Calculated properties

Rb4Dy3NpS8 (R-3m) by r2SCAN+rVV10 → me* (∥ ab) 0.48 m0, electron effective mass along the c axis 0.72 m0
Fe2Si2O7 (P2_1/c) by r2SCAN+U → VB1–VB2 splitting in the spin channel of the VBM 0.00 eV
Fe4Pd5Pt4 (I4/m) by DFT (r2SCAN) → formation energy per atom -0.23 eV/atom
SrSiS3 (C2/m) by DFT (r2SCAN) → K0 37 GPa
Mn2ScO4 (Imma) by hybrid DFT (HSE06) → size of the largest magnetic moment inside any manganese atomic sphere 4.01 Bohr magnetons
NaZnSbS3 (P2_1/m) by r2SCAN+rVV10 → calculated smallest direct gap 2.11 eV, calculated band gap with SOC 1.82 eV
Y(SH)2I (P21/m) by r2SCAN+rVV10 shifted to the HSE06 gap → 589 nm refractive index along an indicatrix axis inclined at 22° to a 2.18, refractive index n along [010] at λ = 589 nm 2.30, RI at 589 nm (10° from the c axis) 2.33
KOsH2Br8 (P-1) by r2SCAN+rVV10 → formation energy per atom -0.52 eV/atom
NaPd4P2 (Cmmm) by DFT (r2SCAN) → imaginary dielectric function ε2 (interband only) at 3 eV 9.6, imaginary dielectric function ε2 (interband only) at 5 eV 3.6
Sc2PtSn (P2_1/m), 119Sn Mössbauer parameters by DFT (r2SCAN) → δ(Sn) relative to CaSnO3 or SnO2 1.80 mm/s, Sn quadrupole splitting -0.94 mm/s, Vzz at the Sn nucleus 11.2 ×10²¹ V/m², η of the EFG at Sn 0.20
α-KrF2 (I4/mmm) by r2SCAN+rVV10 → occupation n_4p per Kr atom 4.8, occupied Kr 4p band center relative to the valence band maximum -3.33 eV, occupation n_2p per F atom 5.4, occupied F 2p band center relative to the valence band maximum -1.58 eV
K3TlCo2F9 (P-3m1) by r2SCAN+U → VB1–VB2 splitting in the spin channel of the VBM 0.42 eV